At the hybrid DFT (HSE06) level, an O vacancy near the interface of SiO2 on Si(111) (2.5 Å into the amorphous SiO2 from interface 2, at a site bonded to 2 Si) (remark: one site in one model; this method missed its lab check) shows an isotropic Si-29 hyperfine coupling of the atom with the most spin (charge state +1) of -1063.7 MHz. At the hybrid DFT (HSE06) level, an O vacancy near the SiO2/strained-Si0.75Ge0.25(110) interface, strain set by Si (distance to interface 2 = 2.6 Å, in a-SiO2, Si coordination number 2) (remark: one site in one model; this method missed its lab check) shows an isotropic Si-29 hyperfine coupling of the atom with the most spin (charge state +1) of -1100.6 MHz.